Task: estimate the DFT (PBE) result for CoPdTe$_{4}$ (P2/m) (biaxially strained by -2.4% in the (001) plane, cell otherwise fixed).
Answer: density of states N(E) averaged over approximately E$_{F}$ ± 0.2 eV 0.390 states/eV per atom

Q: What does DFT (PBEsol) give for Ca2TiNbO6 (P4/mmm)?
A: The density of states N(E) averaged over approximately E$_{F}$ ± 0.2 eV is 0.195 states/eV per atom.

Q: What does optB88-vdW give for Ti2PtSe2Te4 (P3m1) (-3% uniaxial strain along [11-20])?
A: The density of states N(E) averaged over approximately E$_{F}$ ± 0.2 eV is 0.452 states/eV per atom.

Task: estimate the DFT (PBE) result for FeCo$_{7}$ (P4/mmm) (-0.5% uniaxial strain parallel to [100]).
Answer: density of states N(E) averaged over approximately E$_{F}$ ± 0.2 eV 1.071 states/eV per atom, spin polarization near the Fermi level -64.84 % and largest local magnetic moment (spin contribution) 2.571 μB

Task: estimate the DFT (PBEsol) result for BiTaTe$_{4}$ (P-6m2).
Answer: density of states N(E) averaged over approximately E$_{F}$ ± 0.2 eV 0.856 states/eV per atom

Q: What does PBE+D3(BJ) give for TiReS$_{4}$ (P-6m2)?
A: The density of states N(E) averaged over approximately E$_{F}$ ± 0.2 eV is 0.656 states/eV per atom, the spin polarization near the Fermi level is 31.64 % and the largest local magnetic moment (spin contribution) is 0.253 μB.

Q: What does DFT-LDA give for Nb$_{2}$CoNiSi$_{2}$ (R-3m) (remark: doubtful)?
A: The density of states N(E) averaged over approximately E$_{F}$ ± 0.2 eV is 0.517 states/eV per atom.

Q: What does revPBE give for ZrWTi$_{2}$C$_{4}$ (R-3m) ((0001) in-plane biaxial strain of -3%)?
A: The density of states N(E) averaged over approximately E$_{F}$ ± 0.2 eV is 0.246 states/eV per atom.

Task: estimate the DFT (PBEsol) result for LaFe2Ge2 (I4/mmm).
Answer: density of states N(E) averaged over approximately E$_{F}$ ± 0.2 eV 0.768 states/eV per atom

Q: What does DFT (PBE) give for Ba3SrBi2 (Immm) (+0.75% biaxial strain in the (010) plane)?
A: The density of states N(E) averaged over approximately E$_{F}$ ± 0.2 eV is 0.466 states/eV per atom, the energy relative to the unstrained structure is 0.675 meV per atom and the ⟨σ$_{∥}$⟩ (tension positive) is 0.351 GPa.

Q: What does WC give for Au3Si (Fm-3m)?
A: The density of states N(E) averaged over approximately E$_{F}$ ± 0.2 eV is 0.184 states/eV per atom and the average electron speed at the Fermi level is 11.62 10⁵ m/s.

Q: What does WC give for AuCuAl (P3m1) (at 9 GPa)?
A: The density of states N(E) averaged over approximately E$_{F}$ ± 0.2 eV is 0.289 states/eV per atom and the average electron speed at the Fermi level is 8.969 10⁵ m/s.